First-principles data

formula & symmetry & case & functional & remark & result & experiment \\
\hline
MoPdNi2Ge2 & P4mm, #99 & [001] axis strained by -1.5%, remaining dimensions unchanged & r²SCAN & - & lowest optical phonon frequency at Γ (imaginary shown as negative) 101.5 cm^-1 & - \\
In2Ga3P4Sb & Cm & - & HSE06 & - & highest zone-center phonon frequency of the computed cell 367.6 cm^-1; In5P4Sb–Ga5P4Sb mixing energy (Cm endmembers as reference) 8.075 meV per atom & - \\
PtNi5 & P4/mmm & - & r²SCAN & - & D(E) averaged from about 0.2 eV below to about 0.2 eV above EF 1.302 states/eV per atom; spin polarization near the Fermi level -75.34 %; maximum local spin moment 0.824 Bohr magnetons & - \\
CdAlB4 & P6/mmm, #191 & - & r²SCAN & - & formation energy from the elements 0.18 eV/atom & - \\
Zr2PtSi2 & Immm, #71 & - & r²SCAN & - & ρ(300 K) 21.0 micro-ohm cm & - \\
W6PbGe2P3 & Cmm2, #35 & - & HSE06 & - & formation energy from the elements 0.13 eV/atom & - \\
TiMoSi3C5 & P3m1, #156 & - & HSEsol & - & average volume per atom 11.2 Å^3/atom & - \\
ZnHfO3 & R3c, #161 & +0.75% strain applied along the [1-100] axis & CHGNet 0.3.0 (machine-learned potential) & - & strain energy per atom 0.370 meV per atom; uniaxial stress (+ tensile, − compressive) 1.340 GPa & - \\
MgGa2Te4 & I-4, #82 & - & SOGGA & doubtful & electron effective mass m* 0.15 m_e & - \\
Ba2SbAsO6 & Fm-3m & - & PBEsol & doubtful: two programs disagree under PBEsol & highest zone-center phonon frequency of the computed cell 547.0 cm^-1 & - \\
MgLaZn2In & I-4m2, #119 & - & WC & - & average volume per atom 21.8 Å^3/atom & - \\
LiC2N3 & Cmcm, #63 & - & SOGGA & - & electron effective mass m* 1.10 m_e & - \\
chalcopyrite silver aluminum diselenide & - & [001] axis strained by +2%, remaining dimensions unchanged & PBEsol & - & calculated minimum vertical band gap 1.015 eV & unstrained AgAlSe2 (chalcopyrite, I-42d): band gap = 2.55 eV \\
BaBiPO6 & P312 & - & MS-PBEl & - & average volume per atom 15.0 Å^3/atom & - \\
CrAu3 & Pm-3m, #221 & - & PBEsol & - & lowest optical phonon frequency at Γ (imaginary shown as negative) 87.00 cm^-1 & - \\
Cr3Si-type Ta3Pt & - & - & PET-MAD-S 1.6 (machine-learned potential) & - & Voigt-Reuss-Hill Poisson ratio ν_VRH 0.407; longitudinal wave velocity of the polycrystalline aggregate 3.585 km/s; polycrystalline transverse sound velocity 1.422 km/s; Debye characteristic temperature from elastic data 186.2 K & - \\
SrZnSi2N4 & I-4, #82 & - & rMGGAC & - & hole effective mass (harmonic mean over directions) 1.717 m_e & - \\
CoAsO4 & C2/m, #12 & +2.4% biaxial strain parallel to (100) & r2SCAN+D3(BJ) & - & lowest optical phonon frequency at Γ (imaginary shown as negative) 225.5 cm^-1 & - \\
BeHg3S4 & I-42m, #121 & -0.5% biaxial strain parallel to (001) & HSE06 & - & lattice constant a 5.622 Å; cell length c 11.26 Å; volumetric mass density 6.895 g/cc; mean nearest-neighbor separation 2.287 Å; shortest center-to-vertex distance in the Hg coordination polyhedron 2.549 Å; maximum distance from Hg to its first-shell neighbors 2.571 Å & - \\
NbTaC2 & R-3m, #166 & - & r2SCAN-L & - & D(E) averaged from about 0.2 eV below to about 0.2 eV above EF 0.350 states/eV per atom; Fermi-surface average of vF 7.176 10⁵ m/s & - \\
YCu3B2 & P6/mmm, #191 & - & HSE06 & doubtful: it includes the strain energy of another functional's geometry & formation energy from the elements 0.11 eV/atom & - \\
CoPtSi4 & P4/mmm & at 6 GPa & r²SCAN & - & average volume per atom 13.6 Å^3/atom & - \\
Na2TlInBr4 & P2/m, #10 & -1.5% strain applied along the [100] axis & LDA & - & average volume per atom 28.6 Å^3/atom & - \\
Sr2AsCl & R-3m, #166 & - & PBEsol & - & bulk modulus B0 31 GPa & - \\